1. ordered In0.125Al0.875N [Cm], point defect H_N, an ordered alloy, on the 4b site with 3 Al + 1 In neighbours at a mean 1.92 Å: DFT-r2SCAN nearest-neighbour distance d_NN of H (neighbour: In), charge +2 1.98 Å, off-center distance of the H dopant, charge state +2 0.10 Å, nearest-neighbour distance d_NN of H (neighbour: Al), charge 0 1.65 Å, off-center distance of the H dopant, charge state 0 1.34 Å